First-principles data

Q: What does DFT-r2SCAN give for orthorhombic TaZrSi₂ (Pmc2₁, No. 26)?
A: The density of states within about 0.2 eV of the Fermi energy is 0.412 states/eV per atom.

Task: estimate the DFT-PBE result for Al2AsSb (P3m1).
Answer: lowest q = 0 optical phonon frequency ν_opt (minus sign if imaginary) 56.63 1/cm